Formula  Space group  Theory  Result
monoclinic Pt₃Rh₄Ru₂  C2/m, No. 12  DFT-r2SCAN  ρ × λ (worst axis) 8.89 ×10⁻¹⁶ Ω m²
rhombohedral Pd₂SrGe  R-3m, No. 166  DFT-r2SCAN  imaginary part of the interband dielectric function at 0.5 eV 2.6; imaginary part of the interband dielectric function at 0.75 eV 2.6; imaginary part of the interband dielectric function at 1 eV 2.4; imaginary part of the interband dielectric function at 1.25 eV 2.6; imaginary part of the interband dielectric function at 1.5 eV 9.0; imaginary part of the interband dielectric function at 2 eV 6.4
AgCuAlF6  P-31c  DFT-HSE06  computed band gap 3.2 eV
monoclinic Ga₄Zn₂Ti₃  C2/m, No. 12  DFT-r2SCAN  unscreened Drude plasma energy 3.07 eV; minimum unscreened ħω_p over polarizations 1.85 eV; energy of the lowest-lying plasmon 15.47 eV; solar absorptance αs (opaque) 49 %; T_lum (film thickness 10 nm) 30 %; width of the photon-energy range with hyperbolic dispersion 0.00 eV
orthorhombic Hg₂RbF₅  Cmcm, No. 63  DFT-r2SCAN  enthalpy of formation -1.9 eV atom⁻¹
tetragonal Ga₂PtIr  P4/mmm, No. 123  DFT-r2SCAN  5d orbital population per Ir atom (occupied states) 8.1; occupied Ir 5d band center relative to the Fermi level -3.34 eV; 5d orbital population per Pt atom (occupied states) 9.0; occupied Pt 5d band center relative to the Fermi level -4.06 eV; 4s orbital population per Ga atom (occupied states) 1.0; occupied Ga 4s band center relative to the Fermi level -8.28 eV
monoclinic C₁₃H₁₁CdCl₂NO₅  P2₁, No. 4  r²SCAN+rVV10  me* 13.00 m_e
tetragonal InMg₂NaSe₄  I-42m, No. 121  r²SCAN+rVV10  E above hull 50 meV atom⁻¹; cohesive energy 3.47 eV atom⁻¹; volumetric mass density 3.74 g/cc